Relaxed structures from a DFT study of N on O's site near the interface of SiO2 on the polar faces of GaN

They can include metastable forms and reference structures, such as a clean host or a free molecule. Learned potentials proposed many of the starting structures, and made any amorphous part.

A periodic cell (Ga79H6N76O72Si33, charge +3), relaxed in r2SCAN:
266
Lattice="11.4786 0 0 -0.4415 11.4701 0 0.483 -0.349 25.1699" pbc="T T T"
N 8.45 7.247 0.472
N 2.313 8.808 0.463
N 9.396 4.184 0.651
N 6.265 4.877 0.729
N 3.253 5.712 0.709
N 0.128 6.453 0.716
N 5.404 8.024 0.69
N 1.994 0.435 0.784
N 1.04 3.45 0.834
N 10.716 9.56 0.804
N 7.703 10.411 0.807
N 4.599 11.091 0.823
N 10.386 1.18 0.852
N 7.22 1.916 0.899
N 4.124 2.677 0.928
Ga 8.038 5.445 1.245
Ga 10.262 7.726 1.245
Ga 1.887 7.017 1.293
Ga 7.201 8.582 1.327
Ga 4.061 9.29 1.332
Ga 1.04 10.064 1.33
Ga 9.023 2.425 1.404
Ga 2.792 3.977 1.435
Ga 11.135 4.712 1.368
Ga 5.019 6.201 1.381
Ga 6.799 0.134 1.508
Ga 3.734 0.883 1.486
Ga 0.63 1.675 1.475
Ga 5.899 3.181 1.527
Ga 9.462 10.891 1.463
N 8.073 5.486 3.233
N 10.261 7.761 3.231
N 11.16 4.699 3.313
N 5.003 6.246 3.314
N 1.908 7.024 3.258
N 7.198 8.539 3.274
N 4.095 9.293 3.286
N 1.034 10.059 3.279
N 6.768 0.114 3.419
N 3.687 0.882 3.404
N 0.61 1.651 3.394
N 8.972 2.42 3.359
N 5.88 3.177 3.433
N 2.789 3.957 3.362
N 9.425 10.836 3.388
Ga 0.123 6.501 3.908
Ga 8.516 7.25 3.932
Ga 10.743 9.528 3.942
Ga 1.912 0.356 4.006
Ga 10.306 1.155 4.016
Ga 7.216 1.905 4.036
Ga 4.103 2.68 4.044
Ga 1.016 3.451 3.994
Ga 9.386 4.223 3.957
Ga 6.333 4.986 3.983
Ga 3.231 5.752 3.958
Ga 5.434 8.029 3.958
Ga 2.343 8.79 3.964
Ga 7.662 10.3 4.005
Ga 4.556 11.059 4.02
N 1.899 0.358 5.946
N 1.006 3.438 5.923
N 9.376 4.22 5.907
N 6.313 4.98 5.929
N 3.238 5.741 5.899
N 0.131 6.498 5.876
N 8.508 7.256 5.897
N 5.437 8.028 5.922
N 2.352 8.805 5.914
N 10.748 9.539 5.897
N 10.293 1.141 5.965
N 7.184 1.9 5.966
N 4.09 2.675 5.982
N 7.647 10.301 5.951
N 4.554 11.066 5.968
Ga 11.152 4.706 6.531
Ga 1.91 7.01 6.514
Ga 10.275 7.768 6.533
Ga 6.769 0.11 6.593
Ga 3.657 0.872 6.582
Ga 0.595 1.655 6.575
Ga 8.951 2.433 6.551
Ga 5.872 3.2 6.582
Ga 2.753 3.976 6.567
Ga 8.063 5.485 6.592
Ga 4.992 6.245 6.584
Ga 7.2 8.525 6.593
Ga 4.115 9.283 6.599
Ga 1.013 10.053 6.588
Ga 9.423 10.8 6.565
N 1.934 7.014 8.441
N 3.647 0.871 8.537
N 0.602 1.644 8.531
N 8.921 2.425 8.482
N 5.851 3.201 8.532
N 2.719 3.986 8.506
N 11.14 4.683 8.478
N 4.991 6.241 8.549
N 10.266 7.768 8.488
N 9.428 10.784 8.523
N 6.768 0.11 8.558
N 8.037 5.475 8.559
N 7.204 8.533 8.566
N 4.127 9.286 8.581
N 1.011 10.058 8.561
Ga 10.268 1.149 9.029
Ga 0.162 6.49 8.998
Ga 4.048 2.708 9.068
Ga 9.374 4.19 9.142
Ga 4.551 11.101 9.143
Ga 1.895 0.363 9.217
Ga 7.169 1.919 9.155
Ga 0.979 3.435 9.19
Ga 3.215 5.744 9.191
Ga 8.523 7.243 9.194
Ga 5.463 7.991 9.213
Ga 2.326 8.762 9.153
Ga 10.744 9.508 9.21
Ga 7.67 10.317 9.2
Ga 6.271 4.963 9.253
N 10.226 1.16 10.909
N 0.227 6.492 10.863
N 3.978 2.737 10.957
N 7.117 1.915 11.125
N 9.352 4.167 11.093
N 3.224 5.738 11.119
N 2.357 8.771 11.111
N 0.905 3.405 11.22
N 8.518 7.22 11.172
N 5.483 8.018 11.246
N 7.715 10.35 11.197
N 4.538 11.117 11.168
N 1.91 0.369 11.271
N 6.214 4.937 11.279
N 10.778 9.456 11.257
Ga 4.113 9.293 11.476
Ga 11.108 4.815 11.599
Ga 6.777 0.134 11.74
Ga 3.703 1.015 11.675
Ga 0.438 1.557 11.703
Ga 8.92 2.381 11.691
Ga 5.711 3.106 11.716
Ga 10.354 7.562 11.671
Ga 9.549 10.885 11.677
Ga 2.712 3.977 11.812
Ga 8.019 5.411 11.796
Ga 1.884 6.965 11.798
Ga 7.28 8.547 11.846
Ga 1.077 10.008 11.92
Ga 4.9 6.24 11.981
O 10.634 6.029 13.045
O 11.026 0.335 13.186
O 4.911 2.051 13.214
H 2.745 3.908 13.342
H 1.671 6.911 13.309
O 8.875 1.847 13.444
O 8.196 5.266 13.598
O 6.173 11.135 13.601
O 7.494 8.773 13.672
O 1.394 9.783 13.693
O 4.734 6.412 13.811
Si 9.882 0.884 14.246
Si 9.64 5.536 14.237
Si 7.29 10.108 14.504
O 3.681 10.606 14.62
O 8.62 10.999 14.715
Si 4.96 2.518 14.783
O 6.008 3.762 14.837
O 10.214 4.186 14.893
Si 2.417 9.554 14.887
O 3.075 8.092 14.965
Si 5.132 11.183 14.962
Si 3.875 6.695 15.146
O 9.686 6.759 15.3
O 3.54 2.907 15.429
O 2.804 5.478 15.414
O 10.577 1.639 15.49
O 5.505 1.192 15.582
O 6.167 10.169 15.714
O 1.005 3.443 15.768
Si 10.903 3.172 15.934
Si 2.496 4.007 16.01
O 7.307 6.012 16
Si 6.745 4.47 16.099
O 1.746 9.878 16.326
Si 8.54 7.023 16.386
O 8.327 8.653 16.485
O 7.902 3.459 16.589
O 4.733 6.871 16.553
O 10.624 10.039 16.767
O 5.612 4.536 17.274
Si 0.603 9.759 17.445
Si 9.144 9.764 17.373
O 10.312 3.359 17.453
O 8.19 11.071 17.538
O 2.624 4.073 17.617
Si 5.232 6.016 17.85
O 9.05 6.616 17.863
Si 8.758 3.3 17.96
O 3.843 1.315 18.231
O 0.572 8.306 18.183
O 0.955 10.911 18.562
O 8.381 1.912 18.699
O 6.543 6.521 18.693
Si 8.022 0.362 18.831
Si 2.678 4.993 18.922
O 4.024 5.883 18.924
O 9.446 9.312 18.904
O 6.397 0.132 18.97
O 8.308 4.445 19.016
Si 8.077 6.053 19.033
O 1.382 5.929 19.101
N 3.996 1.272 19.421
Si 0.908 7.422 19.503
Si 1.179 -0.092 20.092
Si 5.268 -0.04 20.074
O 2.755 3.893 20.132
O 2.175 8.155 20.206
O 4.124 9.997 20.186
O 8.159 11.177 20.201
O 1.538 1.5 20.278
Si 9.41 10.155 20.294
O 8.538 6.651 20.447
Si 2.853 2.376 20.54
O 11.143 7.284 20.542
O 10.714 11.086 20.543
Si 2.825 9.371 21.006
O 1.805 10.641 21.063
Si 9.695 7.428 21.261
O 9.33 9.005 21.399
O 5.59 0.584 21.517
O 3.644 2.264 21.927
O 3.209 8.908 22.492
Si 4.87 1.509 22.661
O 9.621 6.846 22.792
O 11.028 4.636 23.447
O 4.962 4.471 23.462
O 1.165 7.534 23.476
O 5.553 9.042 23.469
O 4.072 0.354 23.635
O 1.354 1.1 23.645
O 5.982 2.188 23.558
O 9.945 2.219 23.554
O 8.36 4.312 23.552
O 2.358 4.941 23.57
O 6.949 6.627 23.63
O 9.786 10.765 23.724
O 7.574 -0.231 23.751
O 4.25 6.897 23.788
Si 2.302 8.58 23.829
O 8.217 8.725 23.788
Ga 0.794 5.816 23.943
Si 8.501 7.152 23.919
O 1.565 10.05 23.899
Si 9.818 3.751 23.993
Ga 6.626 4.025 23.975
Ga 11.018 0.889 24.063
Si 3.799 5.346 24.089
Si 5.692 7.594 24.096
Ga 5.446 10.69 24.136
Si 2.454 0.089 24.201
Si 8.344 10.268 24.198
H 7.66 1.494 25.047
H 1.55 3.072 24.98
H 11.165 9.313 24.956
H 4.727 2.333 25.084

A periodic cell (Ga79H6N76O72Si33, charge +5), relaxed in r2SCAN:
266
Lattice="11.4786 0 0 -0.4415 11.4701 0 0.483 -0.349 25.1699" pbc="T T T"
N 8.449 7.246 0.473
N 2.315 8.809 0.47
N 9.395 4.186 0.662
N 6.262 4.878 0.735
N 3.252 5.716 0.718
N 0.127 6.455 0.72
N 5.404 8.024 0.695
N 1.995 0.438 0.788
N 1.04 3.454 0.84
N 10.715 9.561 0.807
N 7.702 10.41 0.816
N 4.597 11.094 0.825
N 10.386 1.181 0.858
N 7.219 1.918 0.906
N 4.123 2.681 0.936
Ga 8.035 5.448 1.231
Ga 10.259 7.726 1.23
Ga 1.886 7.022 1.282
Ga 7.2 8.581 1.313
Ga 4.061 9.294 1.32
Ga 1.041 10.067 1.314
Ga 9.023 2.425 1.394
Ga 2.792 3.982 1.43
Ga 11.134 4.716 1.359
Ga 5.018 6.205 1.374
Ga 6.795 0.133 1.498
Ga 3.734 0.884 1.48
Ga 0.631 1.675 1.465
Ga 5.898 3.184 1.522
Ga 9.461 10.893 1.452
N 8.072 5.487 3.239
N 10.261 7.763 3.234
N 11.16 4.701 3.318
N 5.003 6.247 3.321
N 1.908 7.026 3.264
N 7.198 8.538 3.277
N 4.096 9.294 3.289
N 1.034 10.061 3.28
N 6.769 0.114 3.421
N 3.687 0.884 3.409
N 0.611 1.653 3.397
N 8.971 2.42 3.364
N 5.88 3.178 3.439
N 2.79 3.959 3.369
N 9.425 10.836 3.39
Ga 0.125 6.502 3.9
Ga 8.517 7.25 3.928
Ga 10.747 9.528 3.935
Ga 1.914 0.355 4.001
Ga 10.308 1.153 4.01
Ga 7.217 1.901 4.032
Ga 4.103 2.678 4.042
Ga 1.018 3.451 3.99
Ga 9.387 4.221 3.951
Ga 6.334 4.985 3.981
Ga 3.232 5.753 3.955
Ga 5.436 8.03 3.954
Ga 2.345 8.792 3.958
Ga 7.663 10.298 3.998
Ga 4.558 11.058 4.015
N 1.899 0.363 5.948
N 1.005 3.444 5.929
N 9.375 4.224 5.911
N 6.312 4.983 5.935
N 3.238 5.746 5.908
N 0.132 6.503 5.88
N 8.507 7.26 5.902
N 5.437 8.032 5.927
N 2.352 8.811 5.918
N 10.749 9.544 5.899
N 10.292 1.145 5.967
N 7.182 1.902 5.969
N 4.088 2.68 5.988
N 7.645 10.304 5.952
N 4.553 11.07 5.97
Ga 11.149 4.715 6.533
Ga 1.907 7.022 6.516
Ga 10.272 7.777 6.535
Ga 6.765 0.114 6.599
Ga 3.656 0.876 6.589
Ga 0.593 1.66 6.581
Ga 8.947 2.437 6.555
Ga 5.87 3.205 6.588
Ga 2.752 3.983 6.573
Ga 8.06 5.492 6.598
Ga 4.99 6.255 6.591
Ga 7.197 8.532 6.6
Ga 4.114 9.292 6.606
Ga 1.01 10.062 6.594
Ga 9.418 10.806 6.568
N 1.937 7.018 8.449
N 3.648 0.872 8.542
N 0.605 1.646 8.535
N 8.919 2.426 8.485
N 5.852 3.202 8.536
N 2.716 3.988 8.515
N 11.14 4.686 8.485
N 10.267 7.771 8.491
N 9.43 10.784 8.525
N 6.769 0.111 8.563
N 8.036 5.477 8.564
N 4.993 6.244 8.558
N 7.205 8.535 8.571
N 4.131 9.29 8.587
N 1.014 10.061 8.568
Ga 10.272 1.147 9.04
Ga 0.163 6.491 9.004
Ga 4.053 2.702 9.081
Ga 1.903 0.367 9.241
Ga 7.17 1.914 9.172
Ga 0.98 3.429 9.209
Ga 9.375 4.185 9.154
Ga 3.218 5.742 9.199
Ga 8.525 7.245 9.207
Ga 5.466 7.995 9.234
Ga 2.334 8.769 9.165
Ga 10.748 9.511 9.226
Ga 7.674 10.319 9.218
Ga 4.556 11.103 9.168
Ga 6.272 4.958 9.269
N 10.226 1.164 10.914
N 0.235 6.498 10.869
N 3.979 2.743 10.963
N 7.116 1.916 11.134
N 9.358 4.167 11.097
N 3.232 5.738 11.13
N 2.365 8.774 11.122
N 0.902 3.408 11.232
N 8.522 7.223 11.174
N 7.718 10.352 11.204
N 4.542 11.124 11.181
N 1.917 0.38 11.284
N 6.216 4.936 11.282
N 5.485 8.022 11.255
N 10.78 9.459 11.261
Ga 4.12 9.304 11.514
Ga 11.108 4.823 11.623
Ga 3.714 1.027 11.725
Ga 0.431 1.554 11.735
Ga 8.917 2.383 11.711
Ga 5.711 3.108 11.741
Ga 10.35 7.57 11.697
Ga 9.544 10.891 11.699
Ga 6.782 0.136 11.779
Ga 2.713 3.976 11.824
Ga 8.019 5.42 11.808
Ga 1.887 6.98 11.792
Ga 7.281 8.551 11.867
Ga 1.073 10.021 11.938
Ga 4.911 6.25 12.007
O 10.634 6.053 13.046
O 11.026 0.34 13.187
O 4.898 2.033 13.212
H 1.682 6.873 13.31
O 8.86 1.818 13.445
H 2.745 3.911 13.353
O 8.208 5.255 13.595
O 6.184 11.102 13.614
O 7.505 8.749 13.682
O 1.38 9.774 13.697
O 4.745 6.409 13.819
Si 9.876 0.874 14.264
Si 9.646 5.536 14.25
Si 7.305 10.07 14.544
O 3.687 10.577 14.595
O 8.632 10.977 14.71
Si 4.96 2.503 14.795
O 6.008 3.747 14.82
O 10.243 4.175 14.852
O 3.047 8.067 14.924
Si 2.411 9.543 14.892
Si 5.133 11.156 14.969
Si 3.868 6.686 15.151
O 9.686 6.754 15.306
O 3.538 2.895 15.423
O 2.803 5.458 15.387
O 10.571 1.639 15.492
O 5.503 1.17 15.574
O 6.161 10.143 15.729
O 1.011 3.426 15.758
Si 10.909 3.172 15.932
Si 2.496 3.997 16.016
O 7.293 6.028 15.972
Si 6.738 4.481 16.085
O 1.753 9.868 16.328
Si 8.525 7.036 16.379
O 8.33 8.674 16.45
O 7.905 3.482 16.569
O 4.71 6.881 16.554
O 10.631 10.042 16.764
O 5.597 4.548 17.248
O 10.309 3.382 17.436
Si 9.148 9.772 17.369
Si 0.606 9.757 17.451
O 8.191 11.077 17.526
O 2.622 4.081 17.615
Si 8.754 3.314 17.948
Si 5.219 6.02 17.852
O 9.028 6.641 17.856
O 3.863 1.338 18.234
O 0.571 8.302 18.18
O 0.964 10.909 18.563
O 8.38 1.923 18.675
O 6.532 6.526 18.684
Si 8.026 0.372 18.822
Si 2.67 4.994 18.928
O 4.016 5.884 18.925
O 9.439 9.311 18.898
O 6.402 0.14 18.969
O 8.301 4.457 19.003
Si 8.065 6.063 19.03
O 1.374 5.928 19.108
N 4.002 1.278 19.425
Si 0.905 7.423 19.504
Si 1.184 -0.095 20.094
Si 5.274 -0.039 20.073
O 2.753 3.89 20.132
O 8.612 -0.276 20.192
O 2.173 8.156 20.205
O 4.133 9.996 20.185
O 1.535 1.499 20.281
Si 9.408 10.158 20.288
O 8.53 6.653 20.445
Si 2.85 2.374 20.54
O 11.139 7.295 20.544
O 10.723 11.07 20.547
Si 2.83 9.373 20.997
O 1.815 10.646 21.067
Si 9.688 7.435 21.252
O 9.31 9.01 21.397
O 5.592 0.581 21.524
O 3.64 2.267 21.932
O 3.21 8.909 22.489
Si 4.871 1.516 22.654
O 9.62 6.849 22.789
O 4.958 4.474 23.471
O 11.031 4.625 23.46
O 1.158 7.538 23.489
O 5.545 9.049 23.482
O 4.077 0.357 23.643
O 5.978 2.191 23.567
O 9.921 2.211 23.58
O 8.359 4.329 23.574
O 2.353 4.937 23.586
O 6.942 6.624 23.634
O 1.352 1.105 23.658
O 9.788 10.756 23.744
O 7.571 -0.224 23.769
O 4.242 6.902 23.798
Si 2.305 8.581 23.818
O 8.205 8.722 23.802
Ga 0.789 5.819 23.93
Si 8.496 7.147 23.907
O 1.568 10.05 23.913
Si 9.814 3.75 23.995
Ga 6.623 4.022 23.964
Ga 11.016 0.886 24.052
Si 3.795 5.35 24.088
Si 5.689 7.597 24.092
Ga 5.432 10.704 24.122
Si 2.458 0.092 24.197
Si 8.338 10.266 24.197
H 1.551 3.078 24.985
H 11.164 9.313 24.958
H 7.659 1.495 25.053
H 4.728 2.336 25.09

A periodic cell (Ga79H6N76O72Si33, charge +3, net moment 2 μB), relaxed in HSE06:
266
Lattice="11.4786 0 0 -0.4415 11.4701 0 0.483 -0.349 25.1699" pbc="T T T"
N 8.452 7.254 0.475
N 2.322 8.809 0.477
N 9.399 4.188 0.658
N 6.267 4.877 0.735
N 3.257 5.714 0.717
N 0.132 6.455 0.725
N 5.407 8.026 0.7
N 1.999 0.436 0.798
N 1.044 3.452 0.844
N 10.721 9.563 0.812
N 7.703 10.411 0.819
N 4.6 11.093 0.837
N 10.387 1.183 0.861
N 7.222 1.917 0.911
N 4.129 2.678 0.938
Ga 8.04 5.448 1.244
Ga 10.267 7.728 1.249
Ga 1.891 7.018 1.299
Ga 7.204 8.582 1.331
Ga 4.066 9.292 1.343
Ga 1.044 10.064 1.334
Ga 9.025 2.428 1.41
Ga 2.797 3.978 1.441
Ga 11.139 4.714 1.374
Ga 5.022 6.202 1.386
Ga 6.801 0.135 1.518
Ga 3.737 0.885 1.498
Ga 0.632 1.676 1.481
Ga 5.902 3.183 1.535
Ga 9.465 10.893 1.466
N 8.075 5.488 3.234
N 10.263 7.762 3.233
N 11.162 4.7 3.317
N 5.004 6.247 3.317
N 1.91 7.024 3.263
N 7.2 8.539 3.277
N 4.097 9.293 3.294
N 1.037 10.059 3.284
N 6.77 0.114 3.426
N 3.689 0.883 3.413
N 0.611 1.652 3.398
N 8.973 2.422 3.364
N 5.882 3.179 3.439
N 2.792 3.958 3.367
N 9.426 10.837 3.391
Ga 0.125 6.502 3.909
Ga 8.517 7.251 3.933
Ga 10.745 9.529 3.943
Ga 1.913 0.356 4.008
Ga 10.307 1.155 4.017
Ga 7.218 1.907 4.038
Ga 4.105 2.682 4.048
Ga 1.018 3.452 3.995
Ga 9.387 4.225 3.957
Ga 6.335 4.988 3.985
Ga 3.233 5.753 3.961
Ga 5.437 8.029 3.961
Ga 2.345 8.79 3.967
Ga 7.664 10.3 4.007
Ga 4.558 11.059 4.024
N 1.899 0.358 5.946
N 1.006 3.439 5.923
N 9.376 4.221 5.906
N 6.314 4.98 5.929
N 3.238 5.741 5.9
N 0.132 6.498 5.876
N 8.509 7.256 5.897
N 5.438 8.028 5.923
N 2.353 8.804 5.915
N 10.748 9.538 5.895
N 10.292 1.141 5.965
N 7.184 1.9 5.966
N 4.09 2.676 5.984
N 7.647 10.301 5.951
N 4.554 11.066 5.971
Ga 8.951 2.433 6.547
Ga 11.152 4.707 6.527
Ga 1.91 7.009 6.512
Ga 10.275 7.768 6.531
Ga 6.77 0.11 6.589
Ga 3.657 0.873 6.58
Ga 0.595 1.655 6.571
Ga 5.872 3.201 6.58
Ga 2.753 3.977 6.565
Ga 8.063 5.486 6.59
Ga 4.992 6.244 6.582
Ga 7.201 8.524 6.591
Ga 4.116 9.282 6.598
Ga 1.013 10.052 6.583
Ga 9.424 10.799 6.561
N 1.931 7.012 8.438
N 3.645 0.87 8.534
N 0.601 1.643 8.525
N 8.92 2.425 8.476
N 5.851 3.202 8.529
N 2.717 3.985 8.502
N 11.138 4.683 8.474
N 4.991 6.239 8.545
N 10.265 7.767 8.485
N 9.428 10.782 8.518
N 6.768 0.11 8.552
N 8.035 5.475 8.556
N 7.204 8.532 8.562
N 4.126 9.284 8.579
N 1.009 10.056 8.553
Ga 10.266 1.148 9.018
Ga 0.16 6.488 8.993
Ga 7.168 1.919 9.147
Ga 4.048 2.708 9.06
Ga 9.373 4.191 9.134
Ga 2.322 8.761 9.144
Ga 4.552 11.1 9.13
Ga 1.891 0.36 9.205
Ga 0.977 3.434 9.182
Ga 3.215 5.743 9.185
Ga 8.521 7.243 9.188
Ga 5.464 7.987 9.207
Ga 10.743 9.507 9.203
Ga 7.669 10.317 9.191
Ga 6.27 4.963 9.25
N 10.225 1.158 10.897
N 3.977 2.734 10.949
N 0.221 6.489 10.858
N 7.114 1.914 11.115
N 9.35 4.167 11.082
N 3.223 5.736 11.112
N 2.355 8.771 11.099
N 0.899 3.403 11.209
N 8.516 7.221 11.166
N 5.481 8.017 11.237
N 10.775 9.454 11.248
N 7.713 10.353 11.186
N 4.535 11.114 11.154
N 1.905 0.365 11.257
N 6.213 4.936 11.275
Ga 4.111 9.29 11.449
Ga 3.695 1.009 11.641
Ga 11.103 4.813 11.591
Ga 6.772 0.135 11.724
Ga 0.436 1.555 11.684
Ga 8.919 2.38 11.673
Ga 5.709 3.105 11.71
Ga 10.35 7.561 11.66
Ga 9.548 10.885 11.662
Ga 2.707 3.974 11.798
Ga 8.021 5.411 11.79
Ga 1.882 6.965 11.783
Ga 7.277 8.55 11.834
Ga 1.075 10.004 11.913
Ga 4.897 6.24 11.977
O 10.632 6.024 13.039
O 11.02 0.338 13.166
O 4.916 2.077 13.21
H 2.732 3.904 13.334
H 1.667 6.918 13.3
O 8.889 1.86 13.428
O 8.205 5.265 13.589
O 6.16 11.143 13.589
O 7.489 8.797 13.655
O 1.406 9.773 13.683
O 4.713 6.416 13.807
Si 9.885 0.893 14.228
Si 9.642 5.538 14.236
Si 7.284 10.13 14.482
O 3.681 10.581 14.625
O 8.613 11.017 14.695
Si 4.955 2.521 14.781
O 6.01 3.751 14.863
O 10.215 4.198 14.91
Si 2.41 9.541 14.89
O 3.061 8.079 14.988
Si 5.123 11.178 14.952
Si 3.869 6.688 15.151
O 9.677 6.761 15.295
O 3.533 2.91 15.421
O 2.799 5.472 15.421
O 10.584 1.645 15.469
O 5.477 1.183 15.571
O 6.173 10.181 15.699
O 1.001 3.444 15.783
Si 10.9 3.17 15.938
Si 2.493 4.004 16.014
O 7.315 5.99 16.01
Si 6.749 4.453 16.123
O 1.727 9.872 16.319
Si 8.54 7.008 16.393
O 8.323 8.634 16.503
O 7.9 3.441 16.613
O 4.736 6.85 16.554
O 10.614 10.02 16.778
O 5.62 4.526 17.294
Si 9.136 9.746 17.384
Si 0.596 9.752 17.448
O 10.31 3.333 17.457
O 2.631 4.061 17.622
O 8.185 11.053 17.551
Si 5.239 6.006 17.857
O 9.053 6.592 17.863
Si 8.761 3.281 17.977
O 3.924 1.429 18.229
O 0.58 8.303 18.193
O 0.946 10.909 18.553
O 8.385 1.895 18.715
O 6.55 6.507 18.7
Si 8.021 0.347 18.842
Si 2.685 4.984 18.925
O 4.03 5.871 18.928
O 9.44 9.3 18.913
O 6.397 0.118 18.981
O 8.32 4.431 19.031
Si 8.084 6.037 19.038
O 1.395 5.925 19.106
N 4.061 1.339 19.441
Si 0.919 7.417 19.508
Si 1.172 -0.091 20.079
Si 5.265 -0.015 20.081
O 2.753 3.877 20.129
O 2.187 8.15 20.206
O 4.096 10.039 20.187
O 8.152 11.16 20.21
O 1.53 1.5 20.275
Si 9.411 10.152 20.294
O 8.552 6.647 20.443
Si 2.839 2.367 20.548
O 11.156 7.274 20.549
O 10.702 11.101 20.52
Si 2.811 9.38 21.005
O 1.763 10.619 21.064
Si 9.704 7.425 21.259
O 9.351 9.003 21.399
O 5.579 0.594 21.524
O 3.629 2.252 21.928
O 3.208 8.915 22.487
Si 4.859 1.515 22.666
O 9.611 6.855 22.793
O 4.972 4.501 23.464
O 11.025 4.654 23.462
O 1.187 7.533 23.494
O 5.542 9.047 23.488
O 4.075 0.361 23.649
O 5.96 2.206 23.56
O 9.964 2.233 23.561
O 8.362 4.31 23.566
O 2.368 4.942 23.584
O 6.948 6.639 23.64
O 1.356 1.089 23.669
O 9.776 10.773 23.745
O 7.567 -0.227 23.775
O 4.243 6.912 23.806
Si 2.324 8.577 23.837
O 8.209 8.734 23.795
Si 8.498 7.163 23.922
O 1.587 10.046 23.919
Si 9.822 3.76 24.001
Ga 6.627 4.034 23.978
Ga 0.805 5.817 23.952
Ga 11.017 0.892 24.072
Si 3.804 5.357 24.099
Si 5.692 7.6 24.11
Si 2.461 0.086 24.219
Si 8.338 10.273 24.213
Ga 5.442 10.691 24.152
H 1.555 3.071 24.993
H 11.174 9.315 24.966
H 7.661 1.492 25.061
H 4.736 2.329 25.096
